First-principles data

Q: What does r²SCAN+D3(BJ)-ATM give for an ultrathin sheet of monoclinic Hf3Zr2Se10 (No. 12) (number of layers: 1) (remark: doubtful: it includes the strain energy of another functional's geometry)?
A: The formation energy per atom is -1.5 eV atom⁻¹.

Task: estimate the r²SCAN result for orthorhombic MgZnS2 (No. 26).
Answer: formation energy per atom -1.3 eV atom⁻¹

Task: estimate the rev-vdW-DF2 result for monoclinic SnVPtS6 (No. 8).
Answer: formation energy per atom -0.6 eV atom⁻¹

Q: What does r²SCAN+D3(BJ)-ATM give for Rh6Al6SiGe2 (R-3) (remark: doubtful: it includes the strain energy of another functional's geometry)?
A: The formation energy per atom is -0.8 eV atom⁻¹.

Task: estimate the MACE-MPA-0 (machine-learned potential) result for orthorhombic ZnTiO3 (No. 36).
Answer: formation energy per atom -2.5 eV atom⁻¹
Measurements on ZnTiO3 (R-3) find a formation enthalpy of -309.1 kcal/mol (298 K).

Task: estimate the PET-MAD-S 1.6 (machine-learned potential) result for tetragonal SrCa3Ag8Al8 (No. 107).
Answer: formation energy per atom -0.2 eV atom⁻¹

Q: What does mBEEF give for tetragonal HfAuN (No. 139) (remark: doubtful: it includes the strain energy of another functional's geometry)?
A: The formation energy per atom is -1.3 eV atom⁻¹.

Q: What does N12 give for monoclinic In8P3Sb5 (No. 8)?
A: The formation energy per atom is 0.0 eV atom⁻¹.

Task: estimate the TM result for orthorhombic CsPbCl3 (Pnma) (remark: doubtful: it includes the strain energy of another functional's geometry).
Answer: formation energy per atom -1.6 eV atom⁻¹

Q: What does r²SCAN+rVV10 give for a sheet of MnPt3O8 (R-3m) (1 layer) (remark: not the ground state)?
A: The formation energy per atom is -0.9 eV atom⁻¹.

Task: estimate the HSE06 result for La2Co2O5 (C2/c).
Answer: formation energy per atom -2.5 eV atom⁻¹

Q: What does r²SCAN+D3(BJ)-ATM+SOC give for HfSn4SSe9 (Cm) (remark: doubtful: it includes the strain energy of another functional's geometry)?
A: The formation energy per atom is -0.6 eV atom⁻¹.